Calculated properties

At the HSE06 hybrid DFT level, near-interfacial V_O in an amorphous SiO2/InGaZnO4 bilayer, both layers amorphous (4.2 Å into the amorphous InGaZnO4 from interface 1, at a site bonded to 1 Ga + 2 In) (remark: one site in one model) shows a net spin moment (charge state 0) of 0.00 μB and a shortest distance across the vacancy, Ga-In (charge state 0) of 2.57 Å.
At the HSE06 hybrid DFT level, free-standing 2H-MoSe2 monolayer with Y at the Mo site (remark: the spin is unsure; may be a broken-symmetry spin state; such sites, shapes and spins missed their lab check) shows a net spin moment (charge -1) of 0.0 μB.
At the HSE06 hybrid DFT level, carbon ad-atom on a free-standing single sheet of hexagonal BN (remark: such sites, shapes and spins missed their lab check) shows a net spin moment (charge -1) of 1 μB, a distance from the C atom to its nearest neighbour, B (charge -1) of 1.60 Å, a Bader charge of the C atom (charge -1) of -1.00 e, a net spin moment (charge -2) of 0.0 μB, a distance from the C atom to its nearest neighbour, B (charge -2) of 1.58 Å and a Bader charge of the C atom (charge -2) of -1.66 e.
At the HSE06 hybrid DFT level, V_N near the SiO2/GaN(1-100) interface (1.8 Å into the GaN from interface 2, at a site bonded to 4 Ga) (remark: one site in one model) shows a net spin moment (charge state -3) of 0.00 μB and a shortest distance across the vacancy, Ga-Ga (charge state -3) of 2.38 Å.
According to HSE06 hybrid DFT, I adatom on a freestanding 2H-WSe2 monolayer (remark: such sites, shapes and spins missed their lab check) has a net spin moment (charge +1) of 0.0 μB, a distance from the I atom to its nearest neighbour, Se (charge +1) of 2.54 Å, a height of the I atom above the sheet's outer atomic plane (charge +1) of 2.41 Å, a Bader charge of the I atom (charge +1) of 0.07 e, a net spin moment (charge 0) of 1 μB and a distance from the I atom to its nearest neighbour, Se (charge 0) of 3.01 Å.
At the HSE06 hybrid DFT level, interstitial H near the interface of Si3N4 on the polar faces of Al0.25Ga0.75N (5.4 Å into the amorphous Si3N4 from interface 2, the N face, (000-1), of Al0.25Ga0.75N against Si3N4, bonded to 1 N at charge +1, bonded to 1 Si at charge -1) (remark: one site in one model) shows a net spin moment (charge state -1) of 0.00 μB, a length of the H atom's shortest bond, to Si (charge state -1) of 1.421 Å and an intrinsic atomic orbital (IAO) charge of the H atom (charge state -1) of -0.16 e.
At the HSE06 hybrid DFT level, nitrogen on the oxygen site with added fluorine near the interface of a-Al2O3 on a-InGaZnO4 (6.5 Å into the amorphous InGaZnO4 from interface 1) (remark: one site in one model) shows a net spin moment (charge state -1) of 1 μB and a largest Hirshfeld spin of one atom, on N (charge state -1) of 0.69 μB.
At the rev-vdW-DF2 on r²SCAN+rVV10 geometries level, an isolated N atom on a free-standing pristine graphene sheet (where it lands) shows a net spin moment of 0.98 μB.